DFT results

## Sn$_{3}$Te$_{4}$ (space group C2/m)
DFT-PBEsol results
bulk elastic modulus: 40 GPa

## NiCaSi$_{2}$ (space group Cmmm)
PET-OMat-S (machine-learned potential) results
bulk elastic modulus: 92 GPa

## NiPt$_{2}$Pd$_{3}$Fe$_{2}$ (space group Amm2)
PET-OMat-S (machine-learned potential) results
bulk elastic modulus: 100 GPa

## MnCrV$_{2}$ (space group P4/mmm)
HISS results
bulk elastic modulus: 270 GPa

## W$_{2}$ZrTiC$_{4}$ (space group P2/m)
DFT-PBEsol results
bulk elastic modulus: 318 GPa

## BiSb$_{3}$P$_{4}$S$_{4}$ (space group P1)
MACE-MPA-0+D3(BJ) (machine-learned potential) results
bulk elastic modulus: 23 GPa

## Zn$_{6}$SSe$_{2}$Te$_{3}$ (space group Pmm2)
PET-OMAD-S (machine-learned potential) results
bulk elastic modulus: 56 GPa

## ordered Hg$_{0.75}$Zn$_{0.25}$Te (space group R3m)
DFT-PBEsol results
bulk elastic modulus: 43 GPa